Simulation summary

According to r2SCAN+SOC, CrTiVSe4 (Cm) has an orbital contribution to the Cr magnetic moment with spins oriented along [0.34 0 1] of 0.003 μ_B, an orbital contribution to the Ti magnetic moment with spins oriented along [0.34 0 1] of -0.014 μ_B, an orbital contribution to the V magnetic moment with spins oriented along [0.34 0 1] of -0.018 μ_B, a μ<sub>orb</sub> of Cr (spins ∥ b) of 0.002 μ_B, a μ<sub>orb</sub> of Ti (spins ∥ b) of -0.016 μ_B and a μ<sub>orb</sub> of V (spins ∥ b) of -0.015 μ_B.